Calculated properties

formula  case  method  remark  result
WO3 (001)/SrTe (100) heterointerface  -  r²SCAN+rVV10 with HSE06 band edges  -  valence band offset of the film with respect to the substrate -2.41 eV; conduction band offset of the film with respect to the substrate -2.94 eV
Y5Si3/c-BN (110)  -  r2SCAN  -  interface energy 2.92 J/m2
ZrZn2/α-Ga2O3 (11-20)  -  r2SCAN  -  interface energy -3.05 J/m2
tetragonal ZrO2 (001)/Ba3SiO5 (001) heterointerface  -  r²SCAN+rVV10 with HSE06 band edges  -  valence band offset of the film with respect to the substrate -2.41 eV; conduction band offset of the film with respect to the substrate -1.65 eV
PtTe2/ZnO (0001)  -  r²SCAN with HSE06 band edges  this method failed its lab check  Schottky barrier Φ_n -0.44 eV; Schottky barrier Φ_p 2.94 eV
Nb3Zn on amorphous ZrO2  -  r²SCAN with HSE06 band edges  a learned potential made the glass; doubtful  Schottky barrier Φ_p 4.052 eV
Hf2Si/Si (001), with segregated Mg  -  r2SCAN  -  interface energy 1.07 J/m2
Pnma Bi2S3(100) on P4/n SrBr2(001)  -  r²SCAN+rVV10  -  work of separation 0.43 J/m2; shortest nearest-neighbor distance across the interface 3.06 Å; interface dipole potential -0.36 eV
Al0.4375Ga0.5625N/In0.125Ga0.875N on ZnO(0001)  -  HSE06 with spin–orbit coupling  -  conduction band offset of the second layer with respect to the first layer -0.787 eV; calculated E_g(first layer) 3.750 eV; calculated E_g(second layer) 2.685 eV
interstitial chlorine segregated at the NiSi(100)/Si(111) interface  0.65·10¹⁴ at./cm²  r2SCAN  another sort of site lies lower; the contact is strongly strained; an idealized interface; this method failed its lab check  energy change on moving the impurity from bulk silicon to the interface -1.41 eV; interface segregation energy with respect to a bulk-like site in NiSi -3.32 eV
bilayer FeBr3  -  r²SCAN+rVV10  this method failed a lab check: normal stiffness  normal traction–separation stiffness 44.0 GPa/nm
ZnAs2 (100)/LiBr (100) heterointerface  -  r²SCAN+rVV10 with HSE06 band edges  -  valence band offset of the film with respect to the substrate 2.48 eV; conduction band offset of the film with respect to the substrate -2.77 eV
Pd (111) on a KTaO3 (110) substrate  -  r²SCAN+rVV10  this method failed a lab check: a work of adhesion's change between two substrates  work of separation 0.90 J/m2; W_ad (capped at 2γ_metal) 0.90 J/m2; wetting angle 122 deg
Al2O3–largely disordered YZr interface, with 2 O/nm² at the interface  -  r²SCAN with HSE06 band edges  a learned potential made the glass; doubtful  Schottky barrier Φ_p 5.077 eV
a-SiO2/largely crystalline HfO2 with a layer of (Sr,La)O_x, Sr:La = 75:25  -  r2SCAN  a learned potential made the glass  threshold voltage shift -1.017 V; increase in total thickness (Δd) 2.643 Å; formation energy per cation from the crystalline oxide -0.942 eV
BiF3 (010)/Ca4As2O (001)  -  r²SCAN+rVV10  -  work of separation 1.00 J/m2; shortest nearest-neighbor distance across the interface 2.22 Å; interface dipole potential 0.88 eV